Calculated properties

clean InP (110), neutral S atom on P's site, surface cell area 1.47 nm²
functional: r²SCAN+rVV10
remark: this method missed its lab check; may include the trapping of the dopant's carrier
surface segregation energy from the 6th atomic layer, negative if favorable: -1.00 eV
ΔE$_{seg}$ from layer 6 to layer 2, negative when the atom prefers layer 2: -0.50 eV
ΔE$_{seg}$ from layer 6 to layer 3, negative when the atom prefers layer 3: -0.28 eV
fourth-layer segregation energy, referenced to the sixth layer, negative if favourable: -0.20 eV

clean InP(110), neutral B atom on In's site, 1.47 nm² cell
functional: ωB97M-V//r²SCAN+rVV10
remark: r2SCAN+rVV10 missed its lab check
surface segregation energy from the 6th atomic layer, negative if favorable: -0.47 eV
ΔE$_{seg}$ from layer 6 to layer 2, negative when the atom prefers layer 2: -0.32 eV
ΔE$_{seg}$ from layer 6 to layer 3, negative when the atom prefers layer 3: -0.09 eV
fourth-layer segregation energy, referenced to the sixth layer, negative if favourable: -0.05 eV

clean InAs (110), neutral B atom on In's site, surface cell area 1.57 nm²
functional: rev-vdW-DF2//r²SCAN+rVV10
remark: r2SCAN+rVV10 missed its lab check
surface segregation energy from the 6th atomic layer, negative if favorable: -0.23 eV
ΔE$_{seg}$ from layer 6 to layer 2, negative when the atom prefers layer 2: -0.23 eV
ΔE$_{seg}$ from layer 6 to layer 3, negative when the atom prefers layer 3: -0.10 eV
fourth-layer segregation energy, referenced to the sixth layer, negative if favourable: -0.04 eV

clean GaSb (110), neutral N atom on Sb's site, surface cell area 1.58 nm²
functional: RPBE//r²SCAN+rVV10
remark: r2SCAN+rVV10 missed its lab check
surface segregation energy from the 6th atomic layer, negative if favorable: -0.54 eV
ΔE$_{seg}$ from layer 6 to layer 2, negative when the atom prefers layer 2: -0.46 eV
ΔE$_{seg}$ from layer 6 to layer 3, negative when the atom prefers layer 3: 0.09 eV
fourth-layer segregation energy, referenced to the sixth layer, negative if favourable: -0.09 eV